First-principles data

Within r2SCAN meta-GGA, a Zn atom (bonded to 4 O at 1.96 to 2.07 Å) in amorphous form of InGaZnO₄ (defect-free, quenched sample 7) (remark: such values missed their lab check; a learned potential made the glass) is found to have a ⁶⁷Zn quadrupolar coupling constant C_Q of 23.5 MHz and an asymmetry ηQ of the quadrupole coupling tensor of 0.30.